Computed values

SevenNet-l3i5 (machine-learned potential) predicts that Zn2MgSe3 in P3m1 (remark: without LO-TO splitting) has a highest Γ-point phonon frequency of 306 1/cm.
SevenNet-0 (machine-learned potential) gives ZnSn2O3 in Cmm2 (remark: doubtful: it relaxed to a cell whose proportions differ from the given one's by over 8%) a V/N of 21 A^3/atom.
PBE predicts that ordered Cd0.5Hg0.5S0.5Te0.5 in P3m1 (remark: without LO-TO splitting) has a highest Γ-point phonon frequency of 238 1/cm.
SevenNet-l3i5 (machine-learned potential) gives CrLiPBr in P3m1 (under biaxial strain of +3% in the (0001) plane) an energy relative to the unstrained structure of 10.70 meV per atom and an average in-plane stress (tensile positive) of 2.950 GPa.
PBE predicts that Nb3Rh3Co2 in Pbam has a net magnetization of 0.1 μB/atom.
PBEsol predicts that TaVSe5 in Pm (at 3 GPa) has a longest center-to-vertex distance in the Se coordination polyhedron of 2.516 angstrom and a relative volume change of -12.62 %.
WC predicts that B2 AuMg (under biaxial strain of +3% in the (111) plane) has a calculated electronic band gap of 0.0 eV.
r2SCAN+rVV10 gives AlIn5P2Sb4 in P3m1 (remark: doubtful: it includes the strain energy of another functional's geometry) an E_f of -0.2 eV per atom.
PBEsol gives δ-WN a DOS near EF (about ±0.2 eV) of 0.494 states/eV per atom and an average vF of 7.261 10⁵ m/s.
SevenNet-0 (machine-learned potential) predicts that BAl3As3Sb in Ima2 has a lowest zone-centre optic mode frequency (negative when imaginary) of 62.45 1/cm.
PBEsol gives ordered CuIn0.5Al0.5O2 in C2/m a me* of 0.52 m0.
r²SCAN gives ordered CuIn0.75Al0.25O2 in P2/m (P = 2 GPa) a me* of 0.52 m0.